Computed values

substitutional W on an Ga site near the amorphous Al₂O₃/amorphous InGa₃Zn₂O₈ interface, 0.6 Å into the amorphous InGa3Zn2O8 from interface 1, at a site bonded to 4 O / HISS (remark: one site in one model; shallow levels aren't counted; includes a wider rearrangement of the stack; a lower state of another sort isn't counted) / stable defect charge from VBM to CBM of amorphous InGa₃Zn₂O₈: 3 e
substitutional Al on an Ga site near the amorphous HfO₂/amorphous InGa₃Zn₂O₈ interface, 0.6 Å into the amorphous InGa3Zn2O8 from interface 2, at a site bonded to 4 O / TASK (remark: one site in one model; shallow levels aren't counted) / stable defect charge from VBM to CBM of amorphous InGa₃Zn₂O₈: 0.00 e